First-principles data

Hf3SnO8 in P1, #1 | DFT (r2SCAN) | energy gain upon hole self-trapping 0.61 eV | position of the hole polaron level relative to the valence band edge 1.70 eV
LaAsSe4 in P-1 | rev-vdW-DF2 | enthalpy of formation -0.79 eV per atom
LiSc(SeO4)2 in I-4, #82 | DFT (r2SCAN) | atomic volume 10.6 A^3/atom
Na15AgPt8H16F64 in C2, #5 | DFT (r2SCAN) | enthalpy of formation -2.08 eV per atom
Ca3GeN3 in R-3, #148 | DFT (r2SCAN) | volumetric mass density 3.45 g/cm^3 | decomposition energy (negative if stable) -2 meV atom⁻¹ | cohesive energy of the solid 4.48 eV per atom
neodymium iron garnet (Nd3Fe5O12) | r²SCAN+U (remark: 4f moments left out) | maximum on-site magnetic moment 3.99 μ_B | saturation magnetization 0.23 T | E(lowest non-FM order) − E(FM) -193 meV per magnetic atom
Cs2UF7(111) surface in P2_1/c, #14 | r²SCAN+rVV10 | γ_surf 0.24 J m-2
Cu2CdSiSe4 in Pmn2_1, #31, gap: HSE06, wavelength: 589, thickness: 500 | an independent-particle absorption spectrum (r²SCAN, shifted to HSE06's gap) | calculated absorption onset relative to the band gap 0.15 eV | refractive index at a wavelength of 589 nm 2.91 | Δn(589 nm) 0.133